Calculated properties

At the DLPNO-CCSD(T)/CBS//B3LYP-D4 plus ωB97M-V/SMD solvation level, Si–Cl bond cleavage in SiH₃-Cl by OH⁻ in aqueous solution (3 further explicit waters, etchant at 1 mol/L, direct path with no adduct) (remark: this method missed its lab check; rough, as its top isn't a saddle) shows a Gibbs energy barrier at 25 °C (largest rise from the reactants or any minimum reached first) of 33.9 kJ/mol and a log10 of the Eyring rate per bond in s⁻¹ (25 °C, 1 mol/L of etchant) of 6.9.

According to RPBE-D3//r2SCAN+rVV10, SiH₄ on α-quartz SiO₂(0001) with a surface F density of 9.7 nm⁻² (coverage 0.70 per nm², intact) (remark: not checked against measurements) has an adsorption energy (negative if bound) of -0.14 eV.

According to PBE0-D3(BJ)//ωB97X-D3(BJ), the gas-phase protolysis Ru(EtCp)2 + HCOOH → Ru(EtCp)(HCOO) + EtCpH (EtCpH: 1-ethylcyclopentadiene) (remark: the same calculation in ωB97M-V missed its lab check on transition metals' reaction enthalpies) has a reaction enthalpy at 298 K of 201.1 kJ/mol.

At the rev-vdW-DF2//r2SCAN+rVV10 level, the etch step (*C)3SiH + OH(g) → (*C)3Si• + H2O(g) (OH• taking H) on 4H-SiC(0001), with one H on each top Si atom (0.98 nm² cell) (remark: r2SCAN+rVV10 missed its lab check on barriers; a lower path may exist; no saddle was found; on the hexagonally stacked one of this polytype's two terraces; semilocal DFT tends to lower or remove radicals' barriers) shows an overall barrier (largest rise from any state to a later one, desorption included) of 0.16 eV.

At the r2SCAN on HSE06 geometries level, a defect pair of F at an interstitial site and an Al substitutional on Hf (Fᵢ–Al_Hf) in m-HfO₂ (charge -1, spin 1/2, about C1 symmetry, nucleus: Hf with 7 O at 2.06 to 2.36 Å and 1 F at 2.20 Å, 2.24 Å from the atom with the most spin) (remark: this charge is never the stable one; the isotropic part lacks core polarization) shows an isotropic ¹⁷⁷Hf hyperfine coupling a of -12.4 MHz and an axial ¹⁷⁷Hf hyperfine coupling b (A∥ = a + 2b) of 0.55 MHz.

At the binary-encounter-Bethe (BEB) theory on Hartree-Fock orbitals with an ωB97M-V threshold level, gaseous CoCl2(py) (name: dichloro(pyridine)cobalt) (remark: not checked against measurements; its ionization threshold is unsure; Hartree-Fock's electronic state may differ from DFT's) shows an electron-impact ionization rate coefficient (Maxwellian electrons, kT = 2 eV) of 4.2e-16 m³/s, an electron-impact ionization rate coefficient (Maxwellian electrons, kT = 3 eV) of 3.7e-15 m³/s, an electron-impact ionization rate coefficient (Maxwellian electrons, kT = 5 eV) of 2.5e-14 m³/s and an electron-impact ionization rate coefficient (Maxwellian electrons, kT = 10 eV) of 1.3e-13 m³/s.

At the rev-vdW-DF2 level, the reaction SiClOC(CH3)(CHC(CH3)(O))* → acac* + SiCl* on Si-terminated MnP-type RhSi(011) (axes b < a < c) (acac: acetylacetonate) shows a O-Si distance in the transition state (breaking bond) of 2.27 Å, a magnitude of the transition state's imaginary frequency (rigid slab) of 85 cm-1, a net Bader charge on the adsorbate in the transition state of -0.47 e and a zero-point correction to the forward barrier of -0.07 eV.

According to LAK on r2SCAN geometries, 4H-SiC (space group P6₃mc) in which Ga replaces 2.08% of the C atoms (1.0×10²¹ cm⁻³) (periodic array of neutral dopants, site beside 4 Si (hexagonal), at the undoped r2SCAN lattice, site symmetry 3m, no spin-orbit coupling) (remark: not checked against measurements; another form is close in energy, and other methods may prefer it) has a shift of the conduction band edge on doping (aligned at the host's cores) of -0.008 eV, a spectral weight kept by the conduction band edge of 97 %, a share of the conduction band edge on Ga of 2.4 % and a spin splitting of the conduction band edge (minority minus majority) of 0.010 eV.

According to r2SCAN+rVV10, the reaction B-O + NH3 → B-NH2 + H-O of one molecule with one B-O bond in borophosphosilicate glass with a 3:2:14 molar ratio of boron to phosphorus to silicon (model composition Si₂₈B₆P₄O₇₅) (at one 1.38 Å bond picked for a low transition state, with the attacked B bonded to 3 O, and the leaving O to 1 B and 1 P at an angle of 140° to the bond, with the molecule beside it, before it reacts) (remark: the glass is a bond-switching model) has a distance from the attacked B to the leaving O of 1.46 Å, a distance from the attacked B to the molecule's N of 1.66 Å, a distance from the molecule's N to the transferred H of 1.02 Å and a distance from the leaving O to the transferred H of 3.37 Å.

At the LDA on r2SCAN+rVV10 geometries level, an isolated slab with 5 metal-atom layers built from bulk P42/nmc Hf₀.₅Zr₀.₅O₂ in the (101) orientation (indexed on a 3.6 × 3.6 × 5.2 Å cell, Hf and Zr in alternate planes, with 3 H2O taken up on each face per 45 Å² cell) (remark: not checked against measurements; it may have no barrier to the lower form; sensitive to the arrangement of H; only metastable) shows a magnitude of the difference between its faces' vacuum levels of 0.30 eV.

According to ωB97M-V//ωB97X-D3(BJ), the gas-phase dissociative ionization e⁻ + nBuSH → nPr + CH2SH⁺ + 2 e⁻ (parent molecule: 1-butanethiol) (remark: not checked against measurements) has a thermochemical threshold energy at 0 K of 11.00 eV.

At the r2SCAN ΔSCF level, N on O's site next to interstitial H in InGaZnO4 (P2/m) (Ga and Zn ordered in rows, charge 0, on the O site with 2 Ga at 1.90 Å and 2 Zn at 1.99 to 2.34 Å, atom: N with 1 H at 1.02 Å, 2 Ga at 1.92 Å and 1 Zn at 2.01 Å, part of the defect) (remark: such values missed their lab check) shows a core-level N 1s binding-energy shift (relative to N on O's site at charge -1) of 1.67 eV, an initial-state part of the N 1s shift (relative to N on O's site at charge -1) of 1.19 eV and a final-state (screening) part of the N 1s shift (relative to N on O's site at charge -1) of 0.48 eV.

According to r2SCAN+rVV10, a surface Ni atom (bonded to 4 Si, and to C of the adsorbate; 0.1 Å below the adsorbate-free surface's top heavy atom) beside intact adsorbed CF on clean (010) face of orthorhombic NiSi (Pnma, shortest axis b) (coverage 0.89 per nm²) (remark: the thin slab distorts; the surface is metastable, as it has a lower form; a bond of the surface opens) has a shortest bond length Ni-Si of 2.26 Å, a longest bond length Ni-Si of 2.28 Å and a bond length Ni-C (to the adsorbate) of 2.08 Å.

According to LAK on r2SCAN geometries, SiGe (space group F-43m) doped with 3.7×10²⁰ cm⁻³ P occupying 1.56% of the Ge sublattice (ordered alloy, periodic array of neutral dopants, at the undoped r2SCAN lattice, no spin-orbit coupling) (remark: not checked against measurements) has a dopant scattering potential for electrons (rms matrix element times cell volume, between states 0.57 Å⁻¹ apart and 0.04 eV from the band edge) of 9 eV Å³.

According to PBE0-D3(BJ)//ωB97X-D3(BJ), the reactant complex of the gas-phase reaction HfCpCl3 + cyclo[NHSiH2NHSiH2] → Hf(NHSiH2NHSiH2(cyclo[CHCHCHCHCH]))Cl3 (singlet; second reactant: a molecular model of a silazane ring of two Si; surface modeled: silicon nitride) (remark: not checked against measurements; a structure keeps a stray imaginary mode) has an enthalpy at 298 K relative to the separated reactants of -58.1 kJ/mol.

According to r2SCAN+rVV10, the etch step (*O)2(*SiH)SiH + F2(g) → (*O)(*SiH)SiHF + *OF (F2 breaking the Si-O back bond; O inserted in two of its back bonds) on Si(100)-(2×1), with one H on each dimer atom (1.18 nm² cell) has a length of the new Si-F bond in the product of 1.59 Å and a length of the new O-F bond in the product of 1.50 Å.

At the PBEsol ΔSCF on r2SCAN+rVV10 geometries level, a surface Al atom (bonded to 3 O, and to Cl of the adsorbate; 0.5 Å above the adsorbate-free surface's top heavy atom) beside reacted Si2Cl6 (split into Cl5Si2 (on Al and O) and Cl (on Al)) on clean (0001)-oriented α-Al₂O₃ surface (coverage 0.73 per nm²) (remark: its lab check passed, but had no case like this; its calibration, in a metal, may not carry over; other products may be lower) shows a core-level Al 2p3/2 binding energy (from the vacuum level of the adsorbate-free surface, calibrated to one measured line) of 78.65 eV.

According to DFT-PBEsol, a supported Rh_6 cluster on bare c-TaN(100) with a distorted substrate (lowest heaped or upright form) (remark: a soft, vacancy-free slab, unlike the real crystal) has a shortest Rh-Rh distance within the cluster of 2.53 Å, a shortest distance to a surface N atom of 1.97 Å, a net Bader charge on the cluster of -1.72 e, a net Hirshfeld spin moment on the cluster of 0.0 μB and an adhesion energy against the free cluster frozen in this shape (positive if bound) of 16.80 eV.

At the HSE06 (relaxed in HSE06) level, interstitial H in amorphous In-Zn oxide (In:Zn = 5:1) (remark: a learned potential made the glass; not checked against measurements; in r2SCAN it would probably ionise first at some sites; a larger cell would probably lower r2SCAN's barrier at some sites) shows a standard deviation over sites of the lowest single-hop barrier (charge -1, H moves among the metals) of 0.38 eV.

At the HSE06-D3(BJ)//r2SCAN+rVV10 level, the etch step (*N)2SiF2 + H2O(g) → (*N)SiF2(OH) + *NH (H2O breaking the Si-N back bond; once the site has reacted with 1 HF) on amorphous Si₃N₄ with NH₂ and NH surface densities of 4.3 and 4.3 nm⁻² (at the Si that starts bonded to F at 1.59, F at 1.60, N at 1.72 and N at 1.73 Å, whose 1.72 Å bond breaks, 1.16 nm² cell) (remark: its edge-sharing tetrahedra may be unusually reactive; one patch of a glass that a learned potential made; one site of one small amorphous model; the surface is metastable, as it has a lower form) shows a theoretical gap of the thin slab with its surface states (with the products adsorbed) of 4.71 eV.

At the rev-vdW-DF2//r2SCAN+rVV10 level, the removal of one surface atom as Mo(g) on initially bare Mo(110), after adsorbing 14.3 F per nm² (0.84 nm² cell) (remark: not checked against measurements; an upper bound) shows a removal energy (at the easiest site found, with any ligands taken from the surface) of 7.32 eV.

At the PBEsol on r2SCAN+rVV10 geometries level, a shorted capacitor of tetragonal (P4mm) PbTiO3 (001) between Cu(001) electrodes (17 cation planes thick, ending in PbO, fcc Cu strained to fit the film, abrupt single-domain model) (remark: the same calculation in HSE06 missed its lab check; the electrode is strained by up to 8.7%; a band edge is near the Fermi level in r2SCAN+rVV10, so carriers may spill into the film) shows an electron barrier (interface that the polarization points away from) of 1.15 eV, an electron barrier (interface that the polarization points toward) of 0.13 eV, a hole barrier (interface that the polarization points away from) of 0.51 eV and a hole barrier (interface that the polarization points toward) of 1.53 eV.

According to binary-encounter-Bethe (BEB) theory on Hartree-Fock orbitals with an ωB97M-V threshold, gaseous Si(nPr)Cl3 (name: trichloro(propyl)silane) (remark: not checked against measurements) has a total electron-impact ionization cross section at 100 eV of 18.5 Å², a total electron-impact ionization cross section at 200 eV of 14.5 Å², a total electron-impact ionization cross section at 500 eV of 8.38 Å² and a total electron-impact ionization cross section at 1000 eV of 5.04 Å².

At the rev-vdW-DF2 level, solid Cu4(C3F5O2)4 (C3F5O2 has SMILES O=C([O-])C(F)(F)C(F)(F)F) (molecular crystal, space group P-1, 2 formula units per primitive cell, an ordered model of a disordered crystal) (remark: this method missed its lab check on differences between like compounds; melting and decomposition are ignored; this method overstates metal-organics' vapor pressures, on average over tenfold; the crystal's bond lengths may be wrong, to judge by measurements; a very soft mode may overstate the entropy and pressure; this functional's sublimation energies depend on the pseudopotentials) shows a log10 of the vapor pressure in Pa (25 °C) of -4.9, a log10 of the vapor pressure in Pa (100 °C) of 0.2, a log10 of the vapor pressure in Pa (150 °C) of 2.6, a log10 of the vapor pressure in Pa (200 °C) of 4.5 and a sublimation temperature at a vapor pressure of 1 Torr of 412 K.

At the DFT-r2SCAN level, the 11 non-hydroxyl O atoms (those within 4 Å of the defect) at interstitial H (charge -1; as a hydroxyl; nearest metals Ga at 2.5 Å, Zn at 2.6 Å, Zn at 2.6 Å, In at 2.6 Å and Zn at 2.7 Å) in amorphous In-Ga-Zn-O (In:Ga:Zn = 1:1:4) (remark: not checked against measurements; a learned potential made the glass; it may ionize in a larger cell; metals trap two of the electrons, and in HSE06 such forms are almost never as stable as charge +1; without the cell's charged background, about 0.2 eV higher per unit of positive charge) shows a mean initial-state O 1s binding-energy shift (relative to the same atoms without the defect) of -0.03 eV.

According to HISS, interstitial H near the interface of Si3N4 on the polar faces of Al0.25Ga0.75N (1.2 Å into the Al0.25Ga0.75N from interface 1, the metal face, (0001), of Al0.25Ga0.75N against Si3N4, bonded to 1 N at charge +1, bonded to 2 Al + 1 Ga at charge -1) (remark: one site in one model; a metastable level in HSE06; the H stays a proton, with its electrons on the stack's own atoms; the same calculation in HSE06 missed its lab check) has a transition level above valence band of Al0.25Ga0.75N (+1/0) of 4.14 eV.

According to r2SCAN+rVV10, wurtzite ZnO doped with Mg (50% of all cation sites), with the dopants restricted to alternating c-planes (stress-free, Zn24Mg24O48 cell, uniform polarization reversal through the layered hexagonal structure) (remark: not checked against measurements) has a switching barrier of 33.2 meV per formula unit and an energy of the reversed state relative to the start, with the dopants left in place of 0.0 meV per formula unit.

At the r2SCAN+rVV10//rev-vdW-DF2 level, the reaction AlCpI* → AlI* + (Cp)* on Al/Rh-terminated RhAl(110) (remark: this method puts whole depositions too far uphill) shows a reaction energy (each species adsorbed separately) of 0.15 eV.

According to LC-ωPBE-D3(BJ)/SMD//B3LYP-D4, the aqueous cleavage of the Hf-O bond of Hf(OH)3-OZr(OH)3 (a cluster model of doped or mixed HfO2) by H3PO4 (3 further explicit waters, etchant at 1 mol/L, a path on which the metal first binds the new group) (remark: this method missed its lab check; in ωB97M-V/SMD it lies below a neighboring minimum, so is no barrier from that side; includes the metal's uptake of water; the metal may hold too few waters; forms with a further bridge, which can be much lower, were left out) has a Gibbs energy of the fourth transition state relative to the separated reactants (2 H transfers, 25 °C) of -103.9 kJ/mol and a Gibbs energy of the fifth transition state relative to the separated reactants (Hf-O breaks, 25 °C) of -85.9 kJ/mol.

At the TASK level, interstitial H near the interface of nitrided SiO2 on 4H-SiC(11-20) (6.8 Å into the 4H-SiC from interface 2, bonded to 1 C at charge +1, bonded to 4 Si at charge -1) (remark: one site in one model; the same calculation in HSE06 missed its lab check) shows an effective correlation energy U (charge 0) of -1.47 eV.

At the HSE06 on r2SCAN geometries level, a Ga atom (bonded to 5 O at 1.83 to 2.08 Å) in amorphous In-Ga-Zn-O (In:Ga:Zn = 4:1:1) (defect-free, quenched sample 3) (remark: such values missed their lab check; a learned potential made the glass) shows a quadrupole coupling C_Q of ⁷¹Ga of 13.5 MHz.

According to transition-state theory on r2SCAN+rVV10 (no better than guessing on published processes), the initial uptake of MoO2Cl2 with no inhibitor on bare Ru(10-10) versus amorphous HfO2 with 6.7 OH per nm² (precursor at 10 Pa) (remark: this method missed its lab check on sticking probabilities; first steps on ideal surfaces, not a film's selectivity; one patch of a glass that a learned potential made; this approach missed its lab check on selectivity; uptake on Ru(10-10) may be too high) has a log10 of the uptake rate on Ru(10-10) over that on HfO2 (250 °C) of 0.0, a log10 of the uptake rate on Ru(10-10) over that on HfO2 (400 °C) of 0.0 and a log10 of the uptake rate on Ru(10-10) over that on HfO2 (550 °C) of 0.0.